First-principles data

crystal  case  functional  remark  result
β-Si3N4(0001) with surface group densities of 6.0 nm⁻² (OH) and 6.0 nm⁻² (NH)  reaction O-H* + Hf(OiPr)4 → O-Hf(OiPr)3* + iPrOH (Hf(OiPr)4 = tetraisopropoxohafnium), 1.50 nm² surface unit cell  r²SCAN+rVV10  not checked against measurements; the slab has a lower form  ΔE_rxn (separated reactants → adsorbed products) -1.75 eV; reaction energy from the separated reactants to the separated products -0.80 eV; desorption energy of the gaseous by-product 0.95 eV
removal of the CH3C(CH2)(CH3)N ligand from adsorbed Mo(CH3C(CH2)(CH3)N) on Mo(321) to form Mo* + CH3C(CH2)(CH3)N*  -  optB88-vdW//rev-vdW-DF2  this method puts whole depositions too far uphill  reaction energy with each species adsorbed separately -0.18 eV
amorphous SiO2 surface with 1.4 free OH/nm²  etch step (*O)3Si(OH) + H2O(g) → (*O)2Si(OH)2 + *OH (H2O breaking the Si-O back bond), at the Si atom initially coordinated to four O atoms at 1.62, 1.64, 1.64 and 1.66 Å, breaking the 1.66 Å bond, 1.45 nm² supercell  RPBE//r²SCAN+rVV10  not checked against measurements; one patch of a glass that a learned potential made; one site of one small amorphous model; other bonds change too; the surface is metastable, as it has a lower form  reaction energy from separated reactants to product -1.23 eV
otherwise clean Si(001)-2×1, strained by −3.0% in its plane  reaction GeH3* → GeH2* + H* (decomposition of an adsorbed fragment; the group's H moves to a surface Si atom that is two bonds from its site, and its Ge atom bonds to a surface Si atom that is bonded to its site) at the two atoms of one dimer (Si-GeH3 and Si-H), 2.22 nm² cell  rev-vdW-DF2//r²SCAN+rVV10  not checked against measurements; a bare dimer is flat rather than buckled in some state; a state with two lone dangling bonds may have a lower, spin-polarized form  reaction energy, E(products) − E(reactants) 0.19 eV
bare Ru(0001)  reaction aniline → C6H6N* + H* (by C-H scission), 1.01 nm² cell  r²SCAN+rVV10  not checked against measurements  ΔE_rxn (separated reactants → adsorbed products) -3.14 eV
Al(N(CH3)2)I2(ad) → Al(N(CH3)2)I(ad) + I(ad) (γ-TiAl(110) slab, Al termination)  -  r²SCAN+rVV10//rev-vdW-DF2  this method puts whole depositions too far uphill; the slab's lower magnetic state isn't used  reaction energy with each species adsorbed separately 0.00 eV
the reaction Si3H8* → SiH3SiHSiH3* + H* on Si-terminated NiSi2(111)  -  rev-vdW-DF2  not checked against measurements  reaction energy with each species adsorbed separately -0.76 eV
reaction TiF4* + SiH3* → TiF3* + SiH3F* on Si-terminated C49-TiSi2(021) (axes a < c < b)  -  optB88-vdW//rev-vdW-DF2  this method puts whole depositions too far uphill; the surface itself rearranges  reaction energy with each species adsorbed separately -0.14 eV